Simulation summary

r²SCAN+rVV10 run on PtIrBrCl7 (C222) finished: density = 4.96 g/cm³, energy above competing phases = 12 meV/atom, cohesive energy = 3.06 eV/atom
DFT-r2SCAN run on Pa (Fm-3m, #225) finished: density = 15.28 g/cm³, energy above competing phases = 32 meV/atom, cohesive energy = 6.34 eV/atom, states at Fermi level = 1.51 per eV per atom; vs measured: Pa (I4/mmm): cohesive energy = 606 kJ/mol, or 6.281 eV per atom (0 K); Pa (α, I4/mmm): density = 15.37 g/cm³ (298 K)
DFT-r2SCAN run on NaInP2O7 (P21/c, #14) finished: density = 3.70 g/cm³, energy above competing phases = -24 meV/atom, cohesive energy = 5.10 eV/atom
DFT-r2SCAN run on Ca4B6O13 (I-43m, #217) finished: density = 2.92 g/cm³, energy above competing phases = 101 meV/atom, cohesive energy = 6.47 eV/atom
r²SCAN+rVV10 run on Pd3H4 (Fm-3m) finished: density = 7.74 g/cm³, cohesive energy = 3.21 eV/atom, states at Fermi level = 0.214 per eV per atom
r²SCAN+rVV10 run on LaNi2Ge2 (I4/mmm) finished: density = 7.79 g/cm³, energy above competing phases = -26 meV/atom, cohesive energy = 5.15 eV/atom, states at Fermi level = 0.78 per eV per atom
DFT-r2SCAN run on Pt2HfAl (P63/mmc, #194) finished: density = 14.61 g/cm³, energy above competing phases = -67 meV/atom, cohesive energy = 6.56 eV/atom, states at Fermi level = 0.42 per eV per atom
DFT-r2SCAN run on CaMg2Pt (Cmcm, #63) finished: density = 5.20 g/cm³, energy above competing phases = -9 meV/atom, cohesive energy = 3.47 eV/atom, states at Fermi level = 0.55 per eV per atom